Calculated properties

Re_{Ta} in rhombohedral Ba₂BiTaO₆ (sublattice concentration 1/4) was studied in DFT (LDA), where its net spin magnetization integrated over the cell equals 2 μ_B and its maximum spin magnetic moment on a single atom equals 1.232 μ_B.

Within r2SCAN+rVV10, Bi_{Sn} in SnTi₃O₇ (No. 11) (sublattice concentration 1/4) (remark: doubtful: the moment doesn't fit the electron count, so bands are partly filled on this k-mesh) is found to have a net spin magnetization integrated over the cell of 0.879 μ_B and a maximum spin magnetic moment on a single atom of 0.106 μ_B.

Within r2SCAN+rVV10, Ca_{Mg} in Rb₂MgMnF₆ (No. 123) (sublattice concentration 1/4) (remark: not the ground state) is found to have a net spin magnetization integrated over the cell of 20 μ_B and a maximum spin magnetic moment on a single atom of 4.384 μ_B.

Within rVV10, a neutral Se vacancy (next to 2 Al and 1 P) in AlPSe3 (C2/m) (30-atom cell) (remark: doubtful: the moment doesn't fit the electron count, so bands are partly filled on this k-mesh) is found to have a net spin magnetization integrated over the cell of 1 μ_B and a maximum spin magnetic moment on a single atom of 0.349 μ_B.

Within DFT (r2SCAN), O_{N} in CaF2-type uranium dinitride (sublattice concentration 1/32) (remark: doubtful) is found to have a net spin magnetization integrated over the cell of 0.999 μ_B.

Al_{Pb} in PbGeI₄ (No. 12) (x_Al = 25%) was studied in rVV10, where its net spin magnetization integrated over the cell equals 1 μ_B and its maximum spin magnetic moment on a single atom equals 0.388 μ_B.

Within DFT (r2SCAN), V_{O}[0] (site 2 of 2) in Ca₂Mn₂O₂SSe (No. 1) (calculated in a cell of 32 atoms) is found to have a net spin magnetization integrated over the cell of 0.000 μ_B and a maximum spin magnetic moment on a single atom of 4.056 μ_B.

Cl_{S} (site 1 of 2) in a sheet of TiS₂I₂ (sublattice concentration 1/12) was studied in DFT (r2SCAN), where its net spin magnetization integrated over the cell equals 1 μ_B and its maximum spin magnetic moment on a single atom equals 0.347 μ_B.

Within DFT (PBEsol), Cd_{In} in ZnInNO (No. 26) (sublattice concentration 1/8) (remark: doubtful: the moment doesn't fit the electron count, so bands are partly filled on this k-mesh) is found to have a net spin magnetization integrated over the cell of 0.557 μ_B and a maximum spin magnetic moment on a single atom of 0.095 μ_B.

S_{Cl} in Cs₂SeF₄Cl₂ (No. 87) (sublattice concentration 1/8) was studied in DFT (PBEsol), where its net spin magnetization integrated over the cell equals 1 μ_B and its maximum spin magnetic moment on a single atom equals 0.267 μ_B.

Within r2SCAN+D3(BJ), Sb_{Te} (site 2 of 4) in Cd₅ZnSe₂Te₄ (No. 156) (sublattice concentration 1/16) (remark: doubtful: the moment doesn't fit the electron count, so bands are partly filled on this k-mesh) is found to have a net spin magnetization integrated over the cell of 0.778 μ_B and a maximum spin magnetic moment on a single atom of 0.186 μ_B.

Ti_{V} in MgCuVO₄ (No. 63) (sublattice concentration 1/6) was studied in r2SCAN-L, where its net spin magnetization integrated over the cell equals 1 μ_B and its maximum spin magnetic moment on a single atom equals 0.208 μ_B.